r²SCAN+rVV10 gives the etch step (*O)2SiF2 + HF(g) + NH3(g) → (*O)SiF3 + *OH + NH3(g) (HF breaking the Si-O back bond, with NH3 as the proton's relay) on a-SiO2 with 4.1 OH/nm² (1.45 nm² cell, Si site starting with 1.58 and 1.58 Å bonds to F and 1.59 and 1.61 Å bonds to O) (remark: one patch of a glass that a learned potential made; one site of one small amorphous model; the reference surface relaxed to a lower form; the saddle covers only a later part of the step; the surface is metastable, as it has a lower form) a lower limit of the imaginary vibrational frequency at the transition state of 79 1/cm. r²SCAN+rVV10 gives the α-PbO2 form of TiO2 co-doped on the Ti sublattice with 1 Ga and 1 Ta per 8 formula units (stress-free P1 structure, lowest-energy arrangement identified) (remark: not checked against measurements; the α-PbO2-type cell's phonons weren't tested) an average Ti bond length of 1.940 Å, a Ti-site ECoN of 5.5, an average Ta bond length of 1.972 Å, a Ta-site ECoN of 5.8, an average Ga bond length of 1.977 Å and a Ga-site ECoN of 5.8. LAK ΔSCF on r²SCAN geometries predicts that a Hf atom (bonded to 6 O at 2.00 to 2.31 Å and 1 F at 2.08 Å; bonded to the added F; 3.2 Å into the amorphous HfO2 from the electrode's outer plane) at interstitial F (2.5 Å into the amorphous HfO2 from the electrode's outer plane) in a stack of amorphous HfO2 capacitor with TiN(001) electrodes and 5.2 excess O atoms per nm² (remark: atoms' shifts narrowly missed their lab check; one small model of the interface; the stack has a lower, rebuilt form; includes a wider rearrangement of the stack; atoms move off their sites; the shift's zero is unsure by a few tenths of an eV; the frozen core made Hf's shifts 21% too large in test molecules) has an EB(Hf 4f) − ⟨EB⟩(Hf 4f in defect-free amorphous HfO2, 3–5.5 Å from the metal) of -0.09 eV. DFT (LDA) gives wurtzite Al0.75Sc0.25N doped with 8.33% Lu on the cation sites (zero stress, one Al32Sc12Lu4N48 SQS supercell, coherent switching path through the planar layered-hexagonal structure) (remark: the same calculation in r2SCAN+rVV10 missed its lab check; real films switch at far lower fields) an intrinsic coercive field for forward switching, from the steepest slope of the energy path of 11.3 MV/cm and an intrinsic switching field from the maximum slope of the energy path, backward of 10.0 MV/cm. PBEsol (partly with r²SCAN force constants) + T-matrix and Boltzmann transport gives an aluminum substitutional on gallium in alpha-gallium sesquioxide (defect charge q = 0, n_def = 1 × 10^20 cm^-3, orientation-averaged) (remark: the same calculation in r2SCAN missed its lab check) a κ_lat at 300 K with the defects modeled as pure mass disorder of 14.9 W/(m·K) and a lattice thermal conductivity at 300 K with defect scattering from force-constant changes only of 15.2 W/(m·K). r²SCAN+rVV10 predicts that Zr-doped rocksalt Al0.75Sc0.25N with Zr on 18.8% of cation sites and charge-compensating cation vacancies on 6.25% (no applied stress, one SQS realization with cell contents Al24Sc12Zr9N48) has a volume per cation site of 19.99 Å3. r²SCAN+rVV10 predicts that the short-circuited Mo(110)/Pca2_1-Hf0.5Zr0.5O2(001)/Mo(110) heterostructure (8 cation planes thick, ordered alloy, bcc Mo strained to fit the film, abrupt single-domain model, polarization counted from cubic fluorite, polarized from bottom to top, with one O vacancy between cation planes 3 and 4 from the bottom, on a site that is fourfold in the bulk, one per 79 Å², neutral cell, planes counted from the interface that the polarization points away from) (remark: not checked against measurements) has a mean QTAIM charge of the cations in cation plane 1 of 2.45 e, a mean QTAIM charge of the cations in cation plane 2 of 2.67 e, a mean QTAIM charge of the cations in cation plane 3 of 2.54 e, a mean QTAIM charge of the cations in cation plane 4 of 2.59 e, a mean QTAIM charge of the cations in cation plane 5 of 2.67 e and a mean QTAIM charge of the cations in cation plane 6 of 2.67 e. optB88-vdW//rev-vdW-DF2 predicts that Zn(C2H5)(hfac)/Cu(111) (hfac: hexafluoroacetylacetonate) (remark: the same calculation in rev-vdW-DF2 missed its lab check) has a ΔE_ads (negative for stable adsorption) of -1.38 eV and a ΔEf (vs. Zn(s), CH4(g), H2O(g), HF(g), H2(g)) of 9.57 eV. HSE06 on r²SCAN geometries predicts that a Zn atom (bonded to 4 O; 3.69 Å from the defect) at an O vacancy (charge 0; the missing O was bonded to 2 Ga and 1 Zn; nearest metals Ga at 1.5 Å, Ga at 1.8 Å, Ga at 3.2 Å, Zn at 3.3 Å and Zn at 3.4 Å) in amorphous oxide with a metal composition of In:Ga:Zn = 1:1:2 (remark: such values missed their lab check; a learned potential made the glass; includes a lasting rearrangement of the glass) has a ⁶⁷Zn C_Q of -18.8 MHz. rev-vdW-DF2 gives W in place of one Ru atom 2.1 Å below the Ru(0001) surface a W height above the topmost atoms of the clean surface of -2.01 Å, an off-site displacement of W of 0.04 Å, a shortest W–Ru distance of 2.58 Å, a Bader charge of the tungsten atom of 0.89 e and a maximum relaxation distance of any host atom of 0.04 Å. RPA@PBEsol//r²SCAN+rVV10 gives NH3 adsorbed on fluorinated rutile TiO2(110), with 5.2 terminal F and 5.2 bridging F per nm² (coverage 0.87 per nm², intact) (remark: not checked against measurements; depends on the slab's thickness; the surface is metastable, as it has a lower form) a binding energy to the surface (negative if bound) of -0.76 eV. DFT (r2SCAN) predicts that O migration by the interstitial mechanism in rock-salt ZrN (space group Fm-3m) (path: the lowest for long-range travel) (remark: not checked against measurements) has a lowest eigenvalue of the saddle-point elastic dipole tensor relative to the orientation-averaged ground state (positive for lattice expansion) of -18.7 eV, a second-largest eigenvalue of the migration dipole tensor P_sad − ⟨Pgs⟩, ground state averaged over its orientations, positive sign for dilation of 12.7 eV and a maximum eigenvalue of the elastic dipole difference P_saddle − ⟨Pgs⟩, with ⟨ ⟩ the average over orientations (positive = expansive) of 22.5 eV. transition-state theory on PBE0-D3(BJ) predicts that the gas-phase reaction ZnF2 + H2S → ZnF(SH) + HF (remark: not checked against measurements; the reactants first form a complex; the barrier from the reactants' complex may be much higher) has a log10 of the effective first-order rate constant in s⁻¹ for 100 Pa of coreactant at 200 °C of 6.2, a log10 of the effective first-order rate constant in s⁻¹ for 100 Pa of coreactant at 300 °C of 5.8 and a log10 of the effective first-order rate constant in s⁻¹ for 100 Pa of coreactant at 400 °C of 5.5. a collision-limit estimate on CCSD(T)//PBE0-D3(BJ) with Lindemann falloff gives the gas-phase reaction AlCpCl2 → AlCl2 + Cp (remark: not checked against measurements) a log10(k_max / s⁻¹) at 300 °C in 100 Pa N2, with k_max an upper bound on the rate constant of -11.2. RPBE//rev-vdW-DF2 gives the reaction Ti(CH3CH(CH2)CH3)(CH3)Cl2* + H* → Ti(CH3)Cl2* + CH3CH(CH3)CH3* on Al-terminated γ-TiAl(110) (remark: a much lower path may exist) an activation energy Ea (reference: reactants adsorbed separately) of 1.14 eV. ωB97X-D3(BJ) predicts that gaseous BCl(PH3) (name: chloro(phosphine)boron) (remark: a ground state's spin is unsure; the neutral has a lower form) has a distance between B and Cl of 1.718 Å, a distance between B and P of 2.967 Å and a bond angle ∠(Cl–B–P) of 111 degrees. PBEsol on r²SCAN+rVV10 geometries predicts that the short-circuited Ru(0001)/Pca2_1-Hf0.5Zr0.5O2(111)/Ru(0001) heterostructure (6 cation planes thick, ordered alloy, hcp Ru strained to fit the film, abrupt single-domain model, polarization counted from cubic fluorite, with Ta in place of all the outermost cations and 1/2 O added for each outermost cation at its top interface, at the top electrode) (remark: the same calculation in r2SCAN+rVV10 missed its lab check; includes any change in the interface's bonding) has a ΔΦB for electrons (P away from electrode − P toward electrode) of -0.09 eV. scalar-relativistic ωB97M-V gives an isolated pair of neutral Na and Sr atoms (lowest electronic state found, relative to the separate atoms) (remark: not checked against measurements) a pair potential V(r) at r = 1.8 Å of 6.662 eV, a pair potential V(r) at r = 2 Å of 4.200 eV, a pair potential V(r) at r = 2.2 Å of 2.750 eV, a pair potential V(r) at r = 2.4 Å of 1.762 eV, a pair potential V(r) at r = 2.6 Å of 1.056 eV and a pair potential V(r) at r = 2.8 Å of 0.562 eV. DFT (r2SCAN) gives an In atom (bonded to 6 O at 2.09 to 2.32 Å) in amorphous oxide with a metal composition of In:Ga:Zn = 2:2:1 (quenched structure 5, no defects) (remark: such values missed their lab check, which had only other elements; a learned potential made the glass; the sign means little, as η is near 1) a C_Q (e²qQ/h) of ¹¹⁵In of 138 MHz and an electric field gradient asymmetry parameter of 0.91. rev-vdW-DF2 predicts that the sublimation Zr2(C6H18N4Si)2(NMe2)4(s) → Zr2(C6H18N4Si)2(NMe2)4(g) (C6H18N4Si has SMILES CN(C)[Si]([N-2])(N(C)C)N(C)C) (molecular solid, space group: C2/c, formula units per primitive cell: 2) (remark: this method missed its lab check on differences between like compounds; this functional's sublimation energies depend on the pseudopotentials) has a magnitude of the static lattice energy (vibrations neglected) of 172.7 kJ/mol, a heat of sublimation at 298 K of 170.3 kJ/mol, an E(unrelaxed isolated molecule) − E(crystal per molecule) of 178.7 kJ/mol and a negative of the monomer deformation energy in the crystal (−E_def) of -6.0 kJ/mol. DFT (r2SCAN) predicts that a Ga atom (bonded to 5 O; 3.99 Å from the defect) at interstitial H (charge -1; as a hydroxyl; nearest metals Ga at 2.6 Å, In at 2.7 Å, In at 2.8 Å, In at 2.9 Å and Zn at 2.9 Å) in amorphous oxide with a metal composition of In:Ga:Zn = 1:4:1 (remark: such values missed their lab check; a learned potential made the glass; metals trap two of the electrons, and in HSE06 such forms are almost never as stable as charge +1; includes a lasting rearrangement of the glass) has a C_Q (e²qQ/h) of ⁷¹Ga of -20.3 MHz and an electric field gradient asymmetry parameter of 0.23. r²SCAN on r²SCAN+rVV10 geometries predicts that a Si atom (in C2H6Si; bonded to 2 C, and to 2 O of the surface) of the adsorbed product of the step O-H* + O-SiMe2(NMe2)* → (O)2SiMe2* + HNMe2 (earlier: SiMe2(NMe2)2 binds at O-H and loses NMe2 as HNMe2) on a-InGaZnO4 (6.9 OH/nm²) (0.86 nm⁻² coverage) (remark: one small patch, and a learned potential made the glass; the surface is metastable, as it has a lower form; the product may have lower forms) has a Q_Bader of Si (ground state) of 3.02 e, a Bader charge on Si in the core-hole state, including the charge of the hole of 2.60 e and an increase in the adsorbate's Bader electron population with the core hole (an overestimate of the charge transfer) of 0.43. RPBE-D3//r²SCAN+rVV10 gives MgCp2 adsorbed on bare monoclinic HfO2(-111) (coverage 0.76 per nm², intact) (remark: not checked against measurements; partly dissociated, with a bond stretched by over 18%) a binding energy to the surface (negative if bound) of -1.89 eV. RPBE + defect scattering theory predicts that In on Si's site in CoSi (space group P213) (remark: not checked against measurements; only the initial slope, as a whole at.% may add far less) has a specific residual resistivity (dilute limit) of 132 μΩ cm per at.%. rev-vdW-DF2 gives SiH3Cl on clean NiSi(010) (Pnma setting, b the shortest axis) (adsorbed as the whole molecule, 0.89 per square nanometre) (remark: may include a relaxation of the slab itself; partly dissociated, with a bond stretched by over 18%; the thin slab distorts; the surface is metastable, as it has a lower form; at best metastable, as a reacted form is lower in r2SCAN+rVV10) a shortest adsorbate–surface Cl–Ni distance of 2.31 Å. HSE06-D3(BJ)//r²SCAN+rVV10 with a ωB97M-V cluster correction gives the etch step (*Si)(*SiH)SiH2 + H(g) → (*Si)SiH3 + *SiH• (H• breaking the Si-Si chain bond; once the site has reacted with 1 H2) on H-Si(110) surface with each top Si atom singly terminated (computational cell spanning 1.25 nm² in the surface plane) (remark: not checked against measurements; other bonds change too) a product energy relative to the separated reactants of -0.11 eV. LAK + Landauer transport gives the fluorite CoSi2 Σ11 (113)[1-10] symmetric tilt boundary with Al replacing Co (2.13 solute atoms/nm²) (remark: the same calculation in r2SCAN missed its lab check on pure metals' clean boundaries; may not be converged) a solute-induced increase in specific grain boundary resistance of 0.37 fΩ m², an area-specific resistance of 2.43 fΩ m², an average reflection probability R of 65.9 % and a conductance per area from the Landauer formula of 0.2713 ×10¹⁵ S/m². RPBE predicts that Zr at a Σ = 11 (332)[1-10] symmetric tilt GB in body-centred cubic Mo (area per solute atom of 0.93 nm²) (remark: only its sign in r2SCAN was checked against measurements) has a ΔW_sep per solute atom (Rice-Wang), as-cleaved solute site, negative for embrittlement of 0.01 eV. r²SCAN+rVV10 gives an unsupported (111) nanosheet comprising 5 cationic layers of m-ZrO2 (P21/c) (adsorbate density 1 H2O/49 Å² on each face) (remark: not checked against measurements; sensitive to the arrangement of H; the k-mesh can miss a band edge) an ionisation energy I (mean of top and bottom faces) of 7.02 eV, an electron affinity averaged over both surfaces of 2.73 eV and a calculated VBM–CBM gap (counting any surface states) of 4.29 eV. LAK with a full core hole on r²SCAN geometries gives an O atom (neighbours In at 2.16 Å (which has 5 O), In at 2.16 Å (5 O), Ga at 2.17 Å (5 O), In at 2.24 Å (6 O)) in amorphous In-Ga-Zn oxide (In:Ga:Zn = 3:1:2) (defect-free, quenched sample 4, 1 eV broadening, energy scale calibrated to ZnO's measured peak) (remark: not checked against measurements; a learned potential made the glass) an O K-edge σ_abs at peak 1 of 3 of 0.71 Mb, a cross section at the 2nd of 3 maxima in the O K-edge NEXAFS of 0.53 Mb and a peak absorption cross section σ_peak at the oxygen K edge (3rd peak out of 3) of 1.00 Mb. scalar-relativistic r²SCAN predicts that a pair of neutral Ne and Zn atoms in vacuum (lowest-energy electronic state found) has an energy of the HOMO with the atoms 2.8 Å apart of -6.09 eV and an energy of the HOMO with the atoms 3 Å apart of -6.14 eV. HSE06 on r²SCAN geometries predicts that a Zn atom (bonded to 4 O; 3.50 Å from the defect) at an O vacancy holding two H (charge +2; as one H on metal and a hydroxyl; the missing O was bonded to 1 In and 3 Zn; nearest metals Zn at 1.9 Å, Zn at 2.0 Å, Zn at 2.4 Å, In at 2.6 Å and Ga at 3.1 Å) in amorphous oxide with a metal composition of In:Ga:Zn = 1:1:4 (remark: such values missed their lab check; a learned potential made the glass) has a ⁶⁷Zn C_Q of 19.5 MHz.